At the transition-state theory on ωB97M-V//r2SCAN+rVV10 level, the reaction Mo(PhEt)2 → Mo(PhEt)* + PhEt (Mo(PhEt)2 = bis(ethylbenzene)molybdenum) on methylated amorphous SiO2 (a model of SiOCH), with 2.8 Si-CH3 and 1.4 OH per nm² (1.45 nm² cell, gas at 10 Pa) (remark: not checked against measurements; one patch of a glass that a learned potential made; the slab may have a lower form) shows a k_B T² d ln k_des/dT for the gaseous product at 250 °C of 0.70 eV and a log10 of the first-order rate constant for desorption of the gaseous product in s⁻¹ at 250 °C of 11.0. According to transition-state theory on HSE06-D3(BJ)//r2SCAN+rVV10, the reaction Ru(dmbd)(CO)3 → Ru(dmbd)(CO)2* + CO (Ru(dmbd)(CO)3 = tricarbonyl(2,3-dimethylbutadiene)ruthenium) on m-HfO2(-111) with surface hydroxyls present as bridging OH (2.3 nm⁻²) and terminal OH (2.3 nm⁻²) (1.31 nm² cell, gas at 10 Pa) (remark: not checked against measurements; with estimated vibrations) has a k_B T² d ln k_des/dT for the gaseous product at 250 °C of 0.59 eV and a log10 of the first-order rate constant for desorption of the gaseous product in s⁻¹ at 250 °C of 8.0.